Computed values

r2SCAN on r2SCAN+rVV10 geometries run on clean monoclinic ZrO2(001) surface, reacted MeOH (split into CH3O (on Zr) and H (on O)), θ = 0.93 nm⁻² (remark: the surface is metastable, as it has a lower form; other products may be lower) finished: shift of the vacuum level by the adsorbate (relative to the adsorbate-free surface) = -0.43 eV